LDA run on CaMg3O2S2 [C2] finished: formation energy per atom = -2.3 eV atom⁻¹